Computed values

rhombohedral Co3Ta [R-3m], (10-11) surface plane, half a layer of Co termination above 2 Co and Co
functional: r²SCAN
directionally averaged tensile surface stress: 2.1 N/m

tetragonal Nb4O5 [P42/nmc], (001) surface plane, 2 Nb termination above 5 O
functional: r²SCAN
surface relaxation Δz of the outer Nb atoms (relative to the slab center, outward positive): -0.29 angstrom

orthorhombic AgInS2 [Pna21], indium on the sulfur site, position 4a, x/a = 0.09, y/b = 0.13, z/c = 0.38
functional: HSE
remark: further charges may be stable
(+3/+1) defect level above the top of the valence band: 0.55 eV
(+3/+1) defect level below the bottom of the conduction band: 1.06 eV
(+1/0) defect level above the top of the valence band: 1.48 eV
(+1/0) defect level below the bottom of the conduction band: 0.12 eV

monoclinic HfO2 [P21/c], Zr on Hf's site next to interstitial Cu
functional: HSE
binding energy (positive = bound) for Fermi level at the host's own trapped hole's level: 0.08 eV
binding energy (positive = bound) for EF = Ev + Eg/2: 0.02 eV
binding energy (positive = bound) for n-type limit, EF = Ec: 0.09 eV
binding energy (positive = bound) for neutral pair from neutral constituents: 0.14 eV

bixbyite In2O3, germanium incorporated on the indium sublattice next to germanium incorporated on the indium sublattice
functional: HSE
net spin magnetic moment ms at defect charge +2: 0 Bohr magnetons

6H-perovskite Ba3BiO9Ru2, (001) surface plane, half a layer of Bi termination above O, from the bulk band edges
functional: r²SCAN
electron affinity (EA): 2.79 eV

PbTeO3 [P41], self-trapped electron
functional: r²SCAN
EST: 0.45 eV
energy level below the conduction band minimum: 2.19 eV
structural distortion energy ΔE_dist: 1.74 eV
barrier height for site-to-site hopping: 0.45 eV

orthorhombic Au4CaSi2 [Cmmm], (010) surface plane, 2 Au termination above Si
functional: r²SCAN
work function Φ: 4.23 eV

Ag2TeO3 [P21/c], Sb on Te's site
functional: r2SCAN with HSE06 band edges
no. of unpaired electrons for defect charge 0: 1
no. of unpaired electrons for defect charge -1: 0.00

rhombohedral Mo3Sb2V3 [R32], (11-20) surface plane, 2 Mo termination above VMo
functional: r²SCAN
work function Φ: 4.12 eV

orthorhombic Cd2SSe2Zn [Cmc21], missing selenium atom
functional: HSE
(+2/0) defect level above the top of the valence band: 1.08 eV
(+2/0) defect level below the bottom of the conduction band: 0.95 eV

trigonal AlCu2GaO4 [P-3m1], neutral missing oxygen atom, 2d position, fractional coordinates 1/3, 2/3, 0.09, oxygen-rich environment
functional: r²SCAN
defect formation energy without geometry optimisation: 5.33 eV
Δμ_tot: 0.0 Bohr magnetons

triclinic Al2Ru3Si3 [P-1], missing silicon atom, site multiplicity 2, Wyckoff letter i, coordinates 0.27, 0.03, 0.52
functional: HSE
(0/-1) defect level above the top of the valence band: 0.00 eV
(0/-1) defect level below the bottom of the conduction band: 0.60 eV
(-1/-2) defect level above the top of the valence band: 0.00 eV
(-1/-2) defect level below the bottom of the conduction band: 0.60 eV
(-2/-3) defect level above the top of the valence band: 0.02 eV
(-2/-3) defect level below the bottom of the conduction band: 0.58 eV

hexagonal Ag4BaMg6 [P-6m2]
functional: r²SCAN
Mg–Ag nearest-neighbor distance: 2.75 angstrom
Ba–Mg nearest-neighbor distance: 3.64 angstrom

cubic MnRu2Sn [Fm-3m], (111) surface plane, half a layer of Mn termination above Ru
functional: r²SCAN
surface energy γ: 2.39 J m-2

monoclinic AgMnO8P2 [C2/m], (001) surface plane, half a layer of Ag termination above O
functional: r²SCAN
atom-projected moment m of the Ag atoms closest to the surface: 0.33 Bohr magnetons
atom-projected moment m of the Mn atoms closest to the surface: 2.41 Bohr magnetons

monoclinic Mg3SSe2 [Cc], (13-3) surface plane, Mg3SSe2 termination above Mg3SSe2, from the bulk band edges
functional: r2SCAN+rVV10
ionisation energy: 6.53 eV

PbS [Cmcm], S vacancy, in the growth that favours it most
functional: r2SCAN+rVV10 with HSE06 band edges
remark: further charges may be stable
E_form (EF at midgap): 0.61 eV

Th2S3-type O3Ti2 [Pnma], (001) surface plane, TiO termination above O, from the bulk band edges
functional: r2SCAN+U
ionisation energy: 3.77 eV

tetragonal Cu2Sb2Sr [P4/nmm], neutral missing copper atom, under Cu-rich growth conditions, 2a site at x = 0.75, y = 0.25, z = 0
functional: r²SCAN
defect formation energy without geometry optimisation: 0.24 eV
Δμ_tot: 0.0 Bohr magnetons

trigonal Ca2PtZn6 [P-3m1], (0001) surface plane, 3 Zn termination above Ca
functional: r²SCAN
work function Φ: 4.26 eV

GaN1−xAsx (x = 0.036) [F-43m], substitutionally disordered alloy
functional: r²SCAN
mean Ga–N NN distance: 1.96 angstrom
mean Ga–As NN distance: 2.26 angstrom

trigonal BaCa2Sb2 [P-3m1], (10-11) surface plane, Ca termination above Sb, from the bulk band edges
functional: HSE
ionisation energy: 3.71 eV

triclinic CoF12O4S2Sb2 [P-1], (010) surface plane, F termination above F and S
functional: r2SCAN+U+rVV10
surface relaxation Δz of the outer F atoms (relative to the slab center, outward positive): -0.09 angstrom

Ba7Ir12B12 [R-3m], neutral Ir vacancy, site 18h at 0.13 0.87 0.14, Ir-rich
functional: r²SCAN
defect formation energy without geometry optimisation: 3.20 eV
Δμ_tot: 0.0 Bohr magnetons

cubic Mg3N2 [Ia-3], self-trapped hole (STH)
functional: r²SCAN
EST: 0.13 eV
height of the level above the top of the valence band: 0.63 eV
structural distortion energy ΔE_dist: 0.50 eV

Ga1.5Y0.5O3 [C2/m], random alloy
functional: r²SCAN
remark: The cell didn't keep the structure that is given, since its atoms lie 0.33 Å (rms) from their sites, so its values are those of a distorted form
enthalpy of mixing: 76.4 meV/atom
interaction parameter of mixing Ω_mix: 1.018 eV per shared site
calculated density: 5.61 g cm⁻³
excess volume relative to Vegard's law: 3.5 %

L12 InMg3, (110) surface plane, 2 Mg termination above MgIn
functional: r²SCAN
work function Φ: 3.66 eV

orthorhombic FeSe2, bromine incorporated on the selenium sublattice, in the growth regime where the defect forms most readily
functional: r2SCAN with HSE06 band edges
E_form (EF at midgap): 2.19 eV

rhombohedral Fe3VZr2 [R-3m], (0001) surface plane, 3 Fe termination above Zr
functional: r²SCAN
work function Φ: 4.35 eV

Sr3CaMn2O8 [P4mm], (001) surface, ending in O over Sr, MnO2 and Ca, from the bulk band edges
functional: r2SCAN+U
electron affinity (EA): 2.64 eV

monoclinic S2SeZn3 [Cc], selenium self-interstitial
functional: r2SCAN with HSE06 band edges
(+2/+1) defect level above the top of the valence band: 0.27 eV
(+2/+1) defect level below the bottom of the conduction band: 2.71 eV
(+1/0) defect level above the top of the valence band: 0.69 eV
(+1/0) defect level below the bottom of the conduction band: 2.29 eV
(0/-2) defect level above the top of the valence band: 2.97 eV
(0/-2) defect level below the bottom of the conduction band: 0.02 eV